DFT results

formula, symmetry, theory, remark, electron band mass [m_e]
tin zinc oxide (SnZn2O3), No. 156, DFT-r2SCAN, doubtful: the gap is so narrow that the bands may be inverted, 0.55